First-principles data

compound & system & functional & remark & net GPC (Mo, 400 °C) [atoms/nm²] \\
\hline
Mo(C$_6$H$_6$)$_2$/O$_3$ thermal ALD process for Mo on Mo(321) & doses: 10 Pa for 2 s then 100 Pa for 10 s, with 5 s purges & a mean-field microkinetic model on rev-vdW-DF2 (worse than guessing on published processes) & this model missed its lab check; every site acts as a step edge in the model; the precursor already loosens a ligand as it lands; the model has no sink for the precursor's carbon, so any that stays limits growth; saturation is unsure, as dense layers rebuild the surface; by-products leave only because the model's crowding weakens their binding; self-limited growth & 3.0 \\